[RPBE+D4] interstitial O at the coincidence interface of Pnma NiSi(010) with two sheets of graphene, one solute atom per 1.13 nm², matched at 4:21 surface cells, rotated by 12.6°, graphene strained by 2.4% and 1% (remark: the same calculation in r2SCAN missed its lab check; an idealized interface, with no sites tried inside the graphene): Rice-Wang change in the work of separation per solute atom (negative if embrittling) (solute on the NiSi fracture surface) = -0.23 eV
[CCSD(T)//PBE0-D3(BJ)] gas-phase reaction HfH(OMe)3 → Hf(OMe)3 + H (remark: not checked against measurements): bond dissociation enthalpy at 298 K = 334.0 kJ/mol
[r²SCAN+rVV10] Si(111), with one H on each top Si atom, etch step (*Si)GeF3 + HCl(g) → *SiH + GeClF3(g) (HCl breaking the last Ge-Si back bond), 1.15 nm² cell: length of the new Si-H bond in the product = 1.50 Å
[r²SCAN+rVV10] benzene adsorbed on bare monoclinic ZrO2(-111), coverage 0.75 per nm², intact: adsorption energy (negative if bound) = -0.90 eV
[PBE0-D3(BJ)] gas-phase reaction WOCl4 + HF → WOFCl3 + HCl (remark: not checked against measurements; the barrier from the reactants' complex may be much higher): activation enthalpy at 298 K (one step, from separated reactants) = 24.4 kJ/mol, activation entropy at 298 K and 1 bar (one step, from separated reactants) = -142 J/(mol K)
[transition-state theory on r²SCAN+rVV10] β-phase ZrF4(100), ligand transfer F* + HCl → Cl* + HF, which hands Cl to a top Zr atom (originally bonded to 6 F), 1.54 nm² cell (remark: this method missed its lab check on barriers; a barrierless path may exist; the products lie above the transition state): log10 of the rate of crossing the barrier in s⁻¹ (from the gas at 1 Torr, per free site, 150 °C) = 3.3, log10 of the rate of crossing the barrier in s⁻¹ (from the gas at 1 Torr, per free site, 250 °C) = 3.1, log10 of the rate of crossing the barrier in s⁻¹ (from the gas at 1 Torr, per free site, 350 °C) = 2.9, log10 of the rate constant of crossing the barrier in s⁻¹ (from the adsorbed state, 150 °C) = 6.5, log10 of the rate constant of crossing the barrier in s⁻¹ (from the adsorbed state, 250 °C) = 7.7, log10 of the rate constant of crossing the barrier in s⁻¹ (from the adsorbed state, 350 °C) = 8.5
[RPBE//r²SCAN+rVV10] Cl-covered Si(001)-2×1, reaction GeH4(g) + Cl* → GeH3* + HCl(g) (exchange with a surface group; the two bonds swap partners) at a surface Ge atom next to Ge, 2.36 nm² cell (remark: not checked against measurements; includes a rearrangement after desorption): overall barrier (largest rise from any state to a later one, desorption included) = 2.24 eV
[r²SCAN+rVV10] vacuum-separated HfO2 (111) slab containing 5 cation planes and constructed from the non-centrosymmetric orthorhombic structure (space group Pca2_1), polar axis c, with 1 × (O replaced by 2 F) on each face per 45 Å² cell (remark: not checked against measurements): polar displacement in the film's middle as a share of the bulk's (along the bulk's direction) = 72 %, polar displacement of the cations relative to the anions in the film's middle (in-plane magnitude) = 0.210 Å, polar displacement of the cations relative to the anions in the film's middle (toward the positive face) = 0.064 Å